Relaxed structures from a DFT study of the etch step (*Ge)2(*GeH)Ge(OCH3) + HCl(g) → (*Ge)2GeCl(OCH3) + *GeH2 (HCl breaking the Ge-Ge dimer bond) on Ge(100)-(2×1), with one H on each dimer atom

They can include metastable forms, forms that only their symmetry keeps from distorting, and reference structures, such as a clean host or a free molecule. Many lattices were held, and may come from another functional. Learned potentials proposed many of the starting structures, and made any amorphous part.

A slab (1 C, 1 Cl, 56 Ge, 27 H and 1 O atoms), relaxed in r2SCAN+rVV10 with the first 32 atoms held:
86
Lattice="11.3135 0 0 0 11.3135 0 0 0 27.5" pbc="T T F"
H 3.677 0.849 6.007
H 9.331 0.846 6
H 4.808 1.98 6.007
H 10.467 1.982 6
H 0.846 3.674 6
H 6.505 3.677 6.007
H 1.982 4.811 6
H 7.637 4.808 6.007
H 3.674 6.503 6
H 9.334 6.505 6.007
H 4.811 7.639 6
H 10.465 7.637 6.007
H 0.849 9.334 6.007
H 6.503 9.331 6
H 1.98 10.465 6.007
H 7.639 10.467 6
Ge 2.828 0 6.937
Ge 8.485 0 6.937
Ge 0 2.828 6.937
Ge 5.657 2.828 6.937
Ge 2.828 5.657 6.937
Ge 8.485 5.657 6.937
Ge 0 8.485 6.937
Ge 5.657 8.485 6.937
Ge 1.414 1.414 8.352
Ge 7.071 1.414 8.352
Ge 4.243 4.243 8.352
Ge 9.899 4.243 8.352
Ge 1.414 7.071 8.352
Ge 7.071 7.071 8.352
Ge 4.243 9.899 8.352
Ge 9.899 9.899 8.352
Ge 11.289 0.023 9.763
Ge 2.811 2.849 9.764
Ge 8.505 2.807 9.767
Ge 0.022 5.635 9.76
Ge 5.634 5.678 9.763
Ge 2.849 8.464 9.765
Ge 8.462 8.508 9.762
Ge 5.679 11.294 9.76
Ge 4.246 1.415 11.098
Ge 7.066 4.242 11.1
Ge 9.9 7.072 11.09
Ge 1.414 9.901 11.093
Ge 9.896 1.414 11.267
Ge 1.414 4.243 11.257
Ge 4.244 7.069 11.264
Ge 7.071 9.903 11.258
Ge 2.829 -0.001 12.459
Ge 5.659 2.826 12.478
Ge 8.487 5.658 12.46
Ge 0.001 8.484 12.458
Ge 0.006 2.828 12.721
Ge 2.825 5.655 12.725
Ge 5.652 8.496 12.72
Ge 8.481 11.31 12.732
Ge 1.5 1.336 14.016
Ge 6.985 1.481 14.043
Ge 4.294 4.147 14.036
Ge 9.829 4.322 14.012
Ge 7.165 7.024 14.015
Ge 1.333 7.152 14.022
Ge 9.985 9.819 14.019
Ge 4.164 9.99 14.026
Ge 6.246 5.085 15.202
Ge 5.122 0.526 15.32
Ge 3.344 2.284 15.316
Ge 8.005 3.321 15.291
Ge 10.786 6.182 15.286
Ge 9.03 7.961 15.293
Ge 2.292 9.025 15.28
Ge 0.527 10.794 15.279
H 3.882 6.118 16.648
H 2.916 2.678 16.743
H 8.374 3.004 16.745
H 11.168 5.798 16.735
H 8.643 8.344 16.739
H 2.656 8.651 16.737
H 0.149 11.168 16.731
H 5.499 0.105 16.755
H 5.086 7.424 16.858
O 5.863 5.497 16.955
C 4.796 6.417 17.181
H 5.724 4.209 17.757
H 4.591 6.432 18.254
Cl 5.609 3.001 18.369

A slab (1 C, 1 Cl, 56 Ge, 27 H and 1 O atoms), relaxed in r2SCAN+rVV10 with the first 32 atoms held:
86
Lattice="11.3135 0 0 0 11.3135 0 0 0 27.5" pbc="T T F"
H 3.677 0.849 6.007
H 9.331 0.846 6
H 4.808 1.98 6.007
H 10.467 1.982 6
H 0.846 3.674 6
H 6.505 3.677 6.007
H 1.982 4.811 6
H 7.637 4.808 6.007
H 3.674 6.503 6
H 9.334 6.505 6.007
H 4.811 7.639 6
H 10.465 7.637 6.007
H 0.849 9.334 6.007
H 6.503 9.331 6
H 1.98 10.465 6.007
H 7.639 10.467 6
Ge 2.828 0 6.937
Ge 8.485 0 6.937
Ge 0 2.828 6.937
Ge 5.657 2.828 6.937
Ge 2.828 5.657 6.937
Ge 8.485 5.657 6.937
Ge 0 8.485 6.937
Ge 5.657 8.485 6.937
Ge 1.414 1.414 8.352
Ge 7.071 1.414 8.352
Ge 4.243 4.243 8.352
Ge 9.899 4.243 8.352
Ge 1.414 7.071 8.352
Ge 7.071 7.071 8.352
Ge 4.243 9.899 8.352
Ge 9.899 9.899 8.352
Ge 11.289 0.024 9.764
Ge 2.831 2.845 9.763
Ge 8.514 2.802 9.766
Ge 0.004 5.644 9.764
Ge 5.63 5.682 9.764
Ge 2.846 8.466 9.765
Ge 8.475 8.478 9.765
Ge 5.672 11.307 9.755
Ge 4.276 1.436 11.131
Ge 7.071 4.244 11.09
Ge 1.41 9.901 11.096
Ge 1.424 4.252 11.212
Ge 9.873 7.036 11.153
Ge 7.073 9.898 11.2
Ge 9.902 1.414 11.273
Ge 4.237 7.072 11.267
Ge 2.829 0.015 12.452
Ge 5.716 2.854 12.523
Ge 8.43 5.608 12.548
Ge 11.311 8.479 12.47
Ge 0.032 2.869 12.684
Ge 2.796 5.657 12.71
Ge 5.649 8.54 12.676
Ge 8.457 11.277 12.684
Ge 1.487 1.351 13.996
Ge 7.025 1.444 14.043
Ge 4.259 4.131 14.008
Ge 7.139 7.102 14.012
Ge 1.333 7.164 14.044
Ge 9.969 9.825 14.003
Ge 4.157 9.997 14.007
Ge 9.859 4.296 14.051
Ge 0.523 10.799 15.245
Ge 5.134 0.517 15.299
Ge 3.35 2.265 15.299
Ge 8.767 2.545 15.347
Ge 5.569 5.744 15.293
Ge 10.779 6.193 15.307
Ge 9.023 7.979 15.308
Ge 2.299 9.052 15.275
H 9.86 1.457 15.392
O 4.345 6.791 16.099
H 2.768 5.43 16.335
H 5.501 0.124 16.748
H 2.964 2.671 16.74
H 8.624 8.366 16.749
H 0.148 11.18 16.697
H 8.431 2.868 16.796
H 11.149 5.825 16.764
H 2.638 8.802 16.756
C 3.426 6.084 16.928
Cl 6.593 4.845 17.014
H 2.804 6.82 17.443
H 3.944 5.475 17.677

A slab (1 C, 1 Cl, 56 Ge, 27 H and 1 O atoms), relaxed in r2SCAN+rVV10 with the first 32 atoms held:
86
Lattice="11.3135 0 0 0 11.3135 0 0 0 27.5" pbc="T T F"
H 3.677 0.849 6.007
H 9.331 0.846 6
H 4.808 1.98 6.007
H 10.467 1.982 6
H 0.846 3.674 6
H 6.505 3.677 6.007
H 1.982 4.811 6
H 7.637 4.808 6.007
H 3.674 6.503 6
H 9.334 6.505 6.007
H 4.811 7.639 6
H 10.465 7.637 6.007
H 0.849 9.334 6.007
H 6.503 9.331 6
H 1.98 10.465 6.007
H 7.639 10.467 6
Ge 2.828 0 6.937
Ge 8.485 0 6.937
Ge 0 2.828 6.937
Ge 5.657 2.828 6.937
Ge 2.828 5.657 6.937
Ge 8.485 5.657 6.937
Ge 0 8.485 6.937
Ge 5.657 8.485 6.937
Ge 1.414 1.414 8.352
Ge 7.071 1.414 8.352
Ge 4.243 4.243 8.352
Ge 9.899 4.243 8.352
Ge 1.414 7.071 8.352
Ge 7.071 7.071 8.352
Ge 4.243 9.899 8.352
Ge 9.899 9.899 8.352
Ge 11.294 0.019 9.763
Ge 8.509 2.807 9.765
Ge 2.804 2.855 9.764
Ge 0.019 5.635 9.763
Ge 5.633 5.68 9.764
Ge 2.85 8.463 9.765
Ge 8.466 8.504 9.764
Ge 5.678 11.292 9.757
Ge 4.241 1.411 11.086
Ge 7.068 4.242 11.095
Ge 9.904 7.073 11.103
Ge 1.412 9.894 11.097
Ge 9.904 1.415 11.262
Ge 1.415 4.251 11.264
Ge 4.236 7.063 11.266
Ge 7.071 9.901 11.254
Ge 2.825 0.003 12.456
Ge 5.65 2.826 12.457
Ge 8.485 5.653 12.467
Ge 0.023 8.465 12.477
Ge 0.01 2.831 12.724
Ge 2.815 5.666 12.746
Ge 5.639 8.499 12.713
Ge 8.492 11.306 12.716
Ge 1.5 1.338 14.02
Ge 6.989 1.477 14.004
Ge 4.272 4.13 14.025
Ge 9.841 4.334 14.025
Ge 7.166 7.044 14.017
Ge 9.997 9.823 14.003
Ge 4.15 9.981 14.019
Ge 1.349 7.154 14.081
Ge 6.23 5.069 15.134
Ge 5.134 0.516 15.28
Ge 3.36 2.269 15.316
Ge 8.002 3.314 15.266
Ge 10.791 6.185 15.321
Ge 9.045 7.971 15.284
Ge 2.3 9.036 15.317
Ge 0.53 10.796 15.279
H 5.533 0.12 16.722
H 8.298 3.007 16.745
H 8.646 8.385 16.722
H 0.125 11.191 16.719
H 2.989 2.628 16.765
Cl 2.915 5.707 16.756
H 11.107 5.801 16.779
H 2.686 8.731 16.775
O 5.649 5.426 16.931
H 4.519 5.528 16.902
H 6.02 7.48 17.103
C 6.196 6.548 17.649
H 7.267 6.389 17.779
H 5.701 6.586 18.619

A slab (1 C, 1 Cl, 56 Ge, 27 H and 1 O atoms), relaxed in r2SCAN+rVV10 with the first 32 atoms held:
86
Lattice="11.3135 0 0 0 11.3135 0 0 0 27.5" pbc="T T F"
H 3.677 0.849 6.007
H 9.331 0.846 6
H 4.808 1.98 6.007
H 10.467 1.982 6
H 0.846 3.674 6
H 6.505 3.677 6.007
H 1.982 4.811 6
H 7.637 4.808 6.007
H 3.674 6.503 6
H 9.334 6.505 6.007
H 4.811 7.639 6
H 10.465 7.637 6.007
H 0.849 9.334 6.007
H 6.503 9.331 6
H 1.98 10.465 6.007
H 7.639 10.467 6
Ge 2.828 0 6.937
Ge 8.485 0 6.937
Ge 0 2.828 6.937
Ge 5.657 2.828 6.937
Ge 2.828 5.657 6.937
Ge 8.485 5.657 6.937
Ge 0 8.485 6.937
Ge 5.657 8.485 6.937
Ge 1.414 1.414 8.352
Ge 7.071 1.414 8.352
Ge 4.243 4.243 8.352
Ge 9.899 4.243 8.352
Ge 1.414 7.071 8.352
Ge 7.071 7.071 8.352
Ge 4.243 9.899 8.352
Ge 9.899 9.899 8.352
Ge 11.291 0.024 9.764
Ge 8.508 2.807 9.766
Ge 2.804 2.853 9.763
Ge 0.02 5.634 9.76
Ge 5.637 5.679 9.764
Ge 2.851 8.463 9.764
Ge 8.465 8.503 9.764
Ge 5.679 11.291 9.759
Ge 4.242 1.413 11.088
Ge 7.075 4.246 11.1
Ge 9.901 7.067 11.098
Ge 1.415 9.899 11.093
Ge 9.901 1.416 11.266
Ge 1.409 4.244 11.261
Ge 4.245 7.07 11.264
Ge 7.07 9.898 11.256
Ge 2.831 0 12.46
Ge 5.66 2.823 12.457
Ge 8.492 5.653 12.479
Ge 0.003 8.484 12.459
Ge 0.003 2.831 12.734
Ge 2.819 5.664 12.72
Ge 5.659 8.487 12.726
Ge 8.487 11.304 12.718
Ge 1.497 1.331 14.021
Ge 6.993 1.481 14.012
Ge 4.294 4.147 14.008
Ge 9.831 4.324 14.048
Ge 7.168 7.014 14.036
Ge 1.324 7.149 14.028
Ge 9.979 9.812 14.014
Ge 4.161 9.979 14.024
Ge 6.228 5.063 15.202
Ge 5.133 0.525 15.287
Ge 3.359 2.285 15.293
Ge 7.992 3.303 15.296
Ge 10.787 6.191 15.321
Ge 9.029 7.968 15.314
Ge 2.289 9.022 15.284
Ge 0.521 10.788 15.279
H 3.907 6.311 16.649
H 5.515 0.145 16.736
H 2.981 2.679 16.739
H 5.261 7.475 16.704
H 8.638 8.401 16.74
H 2.66 8.659 16.741
H 0.141 11.166 16.729
H 8.311 2.935 16.75
H 11.202 5.817 16.758
O 5.784 5.459 16.946
C 4.868 6.54 17.127
H 7.075 5.614 17.743
H 4.711 6.671 18.199
Cl 8.296 5.727 18.33

A slab (1 C, 1 Cl, 56 Ge, 27 H and 1 O atoms), relaxed in r2SCAN+rVV10 with the first 32 atoms held:
86
Lattice="11.3135 0 0 0 11.3135 0 0 0 27.5" pbc="T T F"
H 3.677 0.849 6.007
H 9.331 0.846 6
H 4.808 1.98 6.007
H 10.467 1.982 6
H 0.846 3.674 6
H 6.505 3.677 6.007
H 1.982 4.811 6
H 7.637 4.808 6.007
H 3.674 6.503 6
H 9.334 6.505 6.007
H 4.811 7.639 6
H 10.465 7.637 6.007
H 0.849 9.334 6.007
H 6.503 9.331 6
H 1.98 10.465 6.007
H 7.639 10.467 6
Ge 2.828 0 6.937
Ge 8.485 0 6.937
Ge 0 2.828 6.937
Ge 5.657 2.828 6.937
Ge 2.828 5.657 6.937
Ge 8.485 5.657 6.937
Ge 0 8.485 6.937
Ge 5.657 8.485 6.937
Ge 1.414 1.414 8.352
Ge 7.071 1.414 8.352
Ge 4.243 4.243 8.352
Ge 9.899 4.243 8.352
Ge 1.414 7.071 8.352
Ge 7.071 7.071 8.352
Ge 4.243 9.899 8.352
Ge 9.899 9.899 8.352
Ge 11.292 0.024 9.763
Ge 8.508 2.806 9.767
Ge 2.804 2.852 9.764
Ge 0.021 5.634 9.761
Ge 5.636 5.678 9.764
Ge 2.852 8.463 9.764
Ge 8.465 8.503 9.764
Ge 5.679 11.292 9.759
Ge 4.242 1.413 11.091
Ge 7.074 4.245 11.1
Ge 9.901 7.066 11.098
Ge 1.414 9.899 11.092
Ge 9.901 1.414 11.267
Ge 1.41 4.243 11.262
Ge 4.245 7.069 11.264
Ge 7.069 9.897 11.256
Ge 5.658 2.826 12.46
Ge 8.493 5.65 12.478
Ge 0.003 8.484 12.46
Ge 2.83 11.312 12.46
Ge 0.001 2.832 12.733
Ge 2.82 5.663 12.723
Ge 5.657 8.486 12.727
Ge 8.485 11.304 12.718
Ge 1.497 1.332 14.019
Ge 6.992 1.481 14.012
Ge 4.296 4.149 14.017
Ge 9.831 4.324 14.049
Ge 7.171 7.015 14.032
Ge 1.323 7.148 14.028
Ge 9.977 9.813 14.013
Ge 4.159 9.978 14.026
Ge 6.234 5.067 15.208
Ge 5.133 0.525 15.288
Ge 3.357 2.285 15.295
Ge 7.994 3.3 15.299
Ge 10.787 6.19 15.321
Ge 9.029 7.969 15.314
Ge 2.284 9.023 15.284
Ge 0.518 10.791 15.278
H 4.641 7.065 16.245
H 5.515 0.146 16.737
H 2.977 2.674 16.741
H 8.635 8.4 16.738
H 2.651 8.662 16.744
H 0.14 11.168 16.728
H 8.316 2.929 16.751
H 11.203 5.815 16.757
O 5.809 5.473 16.957
C 5.004 6.634 17.186
H 7.086 5.567 17.732
H 5.599 7.391 17.709
H 4.144 6.355 17.8
Cl 8.308 5.715 18.329

A slab (1 C, 1 Cl, 56 Ge, 27 H and 1 O atoms), relaxed in r2SCAN+rVV10 with the first 32 atoms held:
86
Lattice="11.3135 0 0 0 11.3135 0 0 0 27.5" pbc="T T F"
H 3.677 0.849 6.007
H 9.331 0.846 6
H 4.808 1.98 6.007
H 10.467 1.982 6
H 0.846 3.674 6
H 6.505 3.677 6.007
H 1.982 4.811 6
H 7.637 4.808 6.007
H 3.674 6.503 6
H 9.334 6.505 6.007
H 4.811 7.639 6
H 10.465 7.637 6.007
H 0.849 9.334 6.007
H 6.503 9.331 6
H 1.98 10.465 6.007
H 7.639 10.467 6
Ge 2.828 0 6.937
Ge 8.485 0 6.937
Ge 0 2.828 6.937
Ge 5.657 2.828 6.937
Ge 2.828 5.657 6.937
Ge 8.485 5.657 6.937
Ge 0 8.485 6.937
Ge 5.657 8.485 6.937
Ge 1.414 1.414 8.352
Ge 7.071 1.414 8.352
Ge 4.243 4.243 8.352
Ge 9.899 4.243 8.352
Ge 1.414 7.071 8.352
Ge 7.071 7.071 8.352
Ge 4.243 9.899 8.352
Ge 9.899 9.899 8.352
Ge 11.289 0.023 9.763
Ge 8.505 2.807 9.765
Ge 2.809 2.851 9.764
Ge 0.023 5.634 9.758
Ge 5.633 5.679 9.764
Ge 2.849 8.463 9.764
Ge 8.462 8.509 9.762
Ge 5.678 11.295 9.76
Ge 4.248 1.416 11.096
Ge 7.066 4.24 11.098
Ge 9.903 7.072 11.086
Ge 1.412 9.899 11.092
Ge 9.895 1.413 11.264
Ge 1.415 4.245 11.256
Ge 4.245 7.072 11.264
Ge 7.069 9.904 11.259
Ge 5.66 2.824 12.479
Ge 8.492 5.656 12.453
Ge 0 8.484 12.459
Ge 2.831 11.311 12.454
Ge 0.008 2.828 12.713
Ge 2.827 5.659 12.724
Ge 5.653 8.497 12.722
Ge 8.479 11.31 12.732
Ge 1.501 1.337 14.004
Ge 6.985 1.48 14.044
Ge 4.298 4.149 14.033
Ge 9.832 4.321 14.005
Ge 7.174 7.022 14.007
Ge 1.335 7.154 14.022
Ge 9.984 9.818 14.02
Ge 4.165 9.992 14.025
Ge 6.256 5.085 15.194
Ge 5.116 0.529 15.32
Ge 3.337 2.288 15.312
Ge 8.015 3.318 15.288
Ge 10.79 6.178 15.283
Ge 9.033 7.956 15.294
Ge 2.293 9.028 15.277
Ge 0.529 10.797 15.271
H 3.881 6.118 16.645
H 2.887 2.672 16.733
H 8.391 3.001 16.74
H 11.168 5.791 16.731
H 8.638 8.328 16.741
H 2.656 8.66 16.736
H 0.152 11.176 16.722
H 5.491 0.106 16.755
H 5.079 7.438 16.765
O 5.87 5.525 16.944
C 4.802 6.448 17.147
H 5.695 4.263 17.708
H 4.616 6.517 18.221
Cl 5.548 3.036 18.299

A slab (1 C, 1 Cl, 56 Ge, 27 H and 1 O atoms), relaxed in r2SCAN+rVV10 with the first 32 atoms held:
86
Lattice="11.3135 0 0 0 11.3135 0 0 0 27.5" pbc="T T F"
H 3.677 0.849 6.007
H 9.331 0.846 6
H 4.808 1.98 6.007
H 10.467 1.982 6
H 0.846 3.674 6
H 6.505 3.677 6.007
H 1.982 4.811 6
H 7.637 4.808 6.007
H 3.674 6.503 6
H 9.334 6.505 6.007
H 4.811 7.639 6
H 10.465 7.637 6.007
H 0.849 9.334 6.007
H 6.503 9.331 6
H 1.98 10.465 6.007
H 7.639 10.467 6
Ge 2.828 0 6.937
Ge 8.485 0 6.937
Ge 0 2.828 6.937
Ge 5.657 2.828 6.937
Ge 2.828 5.657 6.937
Ge 8.485 5.657 6.937
Ge 0 8.485 6.937
Ge 5.657 8.485 6.937
Ge 1.414 1.414 8.352
Ge 7.071 1.414 8.352
Ge 4.243 4.243 8.352
Ge 9.899 4.243 8.352
Ge 1.414 7.071 8.352
Ge 7.071 7.071 8.352
Ge 4.243 9.899 8.352
Ge 9.899 9.899 8.352
Ge 11.289 0.024 9.763
Ge 2.83 2.847 9.764
Ge 8.514 2.801 9.766
Ge 0.001 5.644 9.761
Ge 5.629 5.683 9.764
Ge 2.848 8.464 9.764
Ge 8.474 8.479 9.765
Ge 5.671 11.311 9.753
Ge 4.277 1.44 11.132
Ge 7.07 4.245 11.089
Ge 1.411 9.9 11.091
Ge 1.419 4.254 11.21
Ge 9.871 7.034 11.153
Ge 7.072 9.9 11.195
Ge 9.902 1.415 11.272
Ge 4.239 7.072 11.268
Ge 2.829 0.015 12.447
Ge 5.715 2.861 12.526
Ge 8.428 5.608 12.549
Ge -0.001 8.476 12.465
Ge 0.031 2.869 12.683
Ge 2.791 5.655 12.704
Ge 5.652 8.543 12.674
Ge 8.458 11.276 12.679
Ge 1.489 1.35 13.991
Ge 7.025 1.444 14.039
Ge 4.255 4.143 14.009
Ge 7.139 7.106 14.012
Ge 1.332 7.16 14.04
Ge 9.972 9.825 13.997
Ge 4.157 9.997 14.002
Ge 9.857 4.296 14.051
Ge 0.529 10.794 15.24
Ge 5.131 0.519 15.291
H 9.872 1.44 15.342
Ge 3.349 2.269 15.293
Ge 8.778 2.529 15.337
Ge 5.571 5.75 15.296
Ge 10.778 6.194 15.305
Ge 9.025 7.981 15.306
Ge 2.303 9.043 15.272
O 4.379 6.805 16.135
H 2.762 5.503 16.421
H 5.492 0.127 16.741
H 2.969 2.661 16.739
H 8.634 8.367 16.748
H 0.151 11.174 16.691
H 8.467 2.821 16.799
H 11.15 5.83 16.761
H 2.637 8.792 16.753
Cl 6.612 4.815 16.987
C 3.476 6.111 16.994
H 2.915 6.856 17.563
H 4.008 5.461 17.697

A slab (1 C, 1 Cl, 56 Ge, 27 H and 1 O atoms), relaxed in r2SCAN+rVV10 with the first 32 atoms held:
86
Lattice="11.3135 0 0 0 11.3135 0 0 0 27.5" pbc="T T F"
H 3.677 0.849 6.007
H 9.331 0.846 6
H 4.808 1.98 6.007
H 10.467 1.982 6
H 0.846 3.674 6
H 6.505 3.677 6.007
H 1.982 4.811 6
H 7.637 4.808 6.007
H 3.674 6.503 6
H 9.334 6.505 6.007
H 4.811 7.639 6
H 10.465 7.637 6.007
H 0.849 9.334 6.007
H 6.503 9.331 6
H 1.98 10.465 6.007
H 7.639 10.467 6
Ge 2.828 0 6.937
Ge 8.485 0 6.937
Ge 0 2.828 6.937
Ge 5.657 2.828 6.937
Ge 2.828 5.657 6.937
Ge 8.485 5.657 6.937
Ge 0 8.485 6.937
Ge 5.657 8.485 6.937
Ge 1.414 1.414 8.352
Ge 7.071 1.414 8.352
Ge 4.243 4.243 8.352
Ge 9.899 4.243 8.352
Ge 1.414 7.071 8.352
Ge 7.071 7.071 8.352
Ge 4.243 9.899 8.352
Ge 9.899 9.899 8.352
Ge 11.289 0.025 9.763
Ge 2.835 2.84 9.765
Ge 8.512 2.801 9.767
Ge 0.004 5.642 9.753
Ge 5.63 5.685 9.764
Ge 2.849 8.466 9.765
Ge 8.467 8.483 9.764
Ge 5.671 11.311 9.761
Ge 7.069 4.245 11.089
Ge 9.877 7.038 11.133
Ge 1.412 9.903 11.093
Ge 4.281 1.442 11.151
Ge 1.415 4.243 11.197
Ge 7.061 9.892 11.21
Ge 9.899 1.412 11.273
Ge 4.241 7.077 11.269
Ge 2.837 0.004 12.465
Ge 5.707 2.884 12.547
Ge 8.453 5.602 12.525
Ge 11.3 8.484 12.453
Ge 0.038 2.859 12.68
Ge 2.772 5.664 12.676
Ge 5.658 8.523 12.705
Ge 8.446 11.281 12.683
Ge 1.492 1.345 13.998
Ge 4.21 4.175 14.01
Ge 9.868 4.292 14.04
Ge 7.173 7.063 14.007
Ge 1.319 7.158 14.009
Ge 9.966 9.827 13.996
Ge 4.155 9.985 14.037
Ge 7.019 1.455 14.051
Ge 0.522 10.79 15.242
Ge 5.121 0.538 15.304
H 9.88 1.437 15.32
Ge 3.335 2.291 15.307
Ge 8.79 2.531 15.335
Ge 5.568 5.741 15.29
Ge 10.793 6.184 15.295
Ge 9.043 7.967 15.296
Ge 2.274 9.015 15.273
O 4.514 6.929 16.132
H 5.804 8.558 16.395
H 2.95 2.683 16.75
H 11.181 5.82 16.745
H 8.645 8.347 16.74
H 0.142 11.166 16.694
H 5.484 0.16 16.76
H 8.509 2.823 16.804
H 2.536 8.684 16.753
Cl 6.514 4.696 16.975
C 5.21 7.84 16.979
H 4.468 8.394 17.557
H 5.878 7.319 17.673

A slab (1 C, 1 Cl, 56 Ge, 27 H and 1 O atoms), relaxed in r2SCAN+rVV10 with the first 32 atoms held:
86
Lattice="11.3135 0 0 0 11.3135 0 0 0 27.5" pbc="T T F"
H 3.677 0.849 6.007
H 9.331 0.846 6
H 4.808 1.98 6.007
H 10.467 1.982 6
H 0.846 3.674 6
H 6.505 3.677 6.007
H 1.982 4.811 6
H 7.637 4.808 6.007
H 3.674 6.503 6
H 9.334 6.505 6.007
H 4.811 7.639 6
H 10.465 7.637 6.007
H 0.849 9.334 6.007
H 6.503 9.331 6
H 1.98 10.465 6.007
H 7.639 10.467 6
Ge 2.828 0 6.937
Ge 8.485 0 6.937
Ge 0 2.828 6.937
Ge 5.657 2.828 6.937
Ge 2.828 5.657 6.937
Ge 8.485 5.657 6.937
Ge 0 8.485 6.937
Ge 5.657 8.485 6.937
Ge 1.414 1.414 8.352
Ge 7.071 1.414 8.352
Ge 4.243 4.243 8.352
Ge 9.899 4.243 8.352
Ge 1.414 7.071 8.352
Ge 7.071 7.071 8.352
Ge 4.243 9.899 8.352
Ge 9.899 9.899 8.352
Ge 5.669 -0.001 9.761
Ge 11.29 0.024 9.764
Ge 2.835 2.84 9.765
Ge 8.512 2.8 9.767
Ge 0.004 5.642 9.753
Ge 5.63 5.684 9.764
Ge 2.85 8.466 9.764
Ge 8.467 8.484 9.765
Ge 7.068 4.244 11.089
Ge 9.875 7.037 11.132
Ge 1.414 9.903 11.093
Ge 4.279 1.442 11.152
Ge 1.414 4.243 11.197
Ge 7.06 9.895 11.209
Ge 9.9 1.411 11.273
Ge 4.242 7.076 11.268
Ge 11.3 8.483 12.45
Ge 2.837 0.002 12.466
Ge 5.706 2.885 12.548
Ge 8.454 5.598 12.525
Ge 0.038 2.857 12.68
Ge 2.773 5.663 12.676
Ge 5.66 8.523 12.703
Ge 8.445 11.281 12.683
Ge 1.491 1.343 13.999
Ge 4.211 4.175 14.012
Ge 9.869 4.288 14.04
Ge 7.173 7.061 14.005
Ge 1.318 7.157 14.005
Ge 9.966 9.825 13.993
Ge 4.155 9.982 14.039
Ge 7.019 1.456 14.051
Ge 0.52 10.788 15.242
Ge 5.122 0.536 15.305
H 9.88 1.431 15.323
Ge 3.336 2.289 15.306
Ge 8.792 2.527 15.335
Ge 5.569 5.743 15.292
Ge 10.794 6.181 15.292
Ge 9.045 7.965 15.293
Ge 2.27 9.013 15.272
O 4.513 6.937 16.127
H 5.867 8.508 16.428
H 2.948 2.682 16.748
H 11.185 5.818 16.742
H 8.651 8.348 16.738
H 0.139 11.164 16.693
H 5.488 0.161 16.761
H 8.511 2.825 16.801
H 2.523 8.675 16.753
Cl 6.514 4.703 16.98
C 5.204 7.835 16.992
H 4.459 8.442 17.509
H 5.802 7.298 17.736

A slab (1 C, 1 Cl, 56 Ge, 27 H and 1 O atoms), relaxed in r2SCAN+rVV10 with the first 32 atoms held:
86
Lattice="11.3135 0 0 0 11.3135 0 0 0 27.5" pbc="T T F"
H 3.677 0.848 6.007
H 9.331 0.846 6
H 4.808 1.98 6.007
H 10.467 1.982 6
H 0.846 3.674 6
H 6.505 3.677 6.007
H 1.982 4.811 6
H 7.637 4.808 6.007
H 3.674 6.503 6
H 9.334 6.505 6.007
H 4.811 7.639 6
H 10.465 7.637 6.007
H 0.848 9.334 6.007
H 6.503 9.331 6
H 1.98 10.465 6.007
H 7.639 10.467 6
Ge 2.828 0 6.937
Ge 8.485 0 6.937
Ge 0 2.828 6.937
Ge 5.657 2.828 6.937
Ge 2.828 5.657 6.937
Ge 8.485 5.657 6.937
Ge 0 8.485 6.937
Ge 5.657 8.485 6.937
Ge 1.414 1.414 8.352
Ge 7.071 1.414 8.352
Ge 4.243 4.243 8.352
Ge 9.899 4.243 8.352
Ge 1.414 7.071 8.352
Ge 7.071 7.071 8.352
Ge 4.243 9.899 8.352
Ge 9.899 9.899 8.352
Ge 11.289 0.024 9.766
Ge 2.83 2.846 9.764
Ge 8.514 2.801 9.769
Ge 0 5.644 9.762
Ge 5.63 5.683 9.766
Ge 2.849 8.463 9.765
Ge 8.474 8.478 9.766
Ge 5.671 11.309 9.754
Ge 4.277 1.438 11.135
Ge 7.07 4.244 11.094
Ge 1.413 9.9 11.096
Ge 1.418 4.251 11.209
Ge 9.871 7.033 11.156
Ge 7.07 9.898 11.198
Ge 9.904 1.413 11.277
Ge 4.238 7.071 11.269
Ge 2.834 0.011 12.456
Ge 5.714 2.859 12.532
Ge 11.311 8.478 12.467
Ge 8.431 5.604 12.554
Ge 0.034 2.867 12.688
Ge 2.788 5.653 12.702
Ge 5.653 8.539 12.679
Ge 8.455 11.273 12.683
Ge 1.491 1.346 13.999
Ge 7.024 1.442 14.047
Ge 4.247 4.142 14.009
Ge 7.139 7.1 14.017
Ge 1.329 7.158 14.039
Ge 9.97 9.821 14.002
Ge 4.161 9.992 14.013
Ge 9.859 4.291 14.059
Ge 0.526 10.791 15.245
Ge 5.132 0.518 15.304
H 9.888 1.421 15.31
Ge 3.349 2.27 15.304
Ge 8.794 2.51 15.339
Ge 5.57 5.744 15.296
Ge 10.779 6.191 15.311
Ge 9.024 7.977 15.311
Ge 2.3 9.04 15.274
O 4.401 6.805 16.158
H 2.781 5.511 16.464
H 2.967 2.668 16.749
H 0.151 11.169 16.698
H 5.496 0.127 16.754
H 8.51 2.781 16.811
H 11.156 5.828 16.766
H 8.631 8.366 16.753
H 2.632 8.783 16.755
Cl 6.616 4.764 16.961
C 3.502 6.121 17.028
H 2.949 6.872 17.595
H 4.037 5.473 17.731
